compound; space group; method; electronic density of states near the Fermi level (within about 0.4 eV) [states/eV per atom]
PdAuSn4; P4/mmm; HSE; 0.378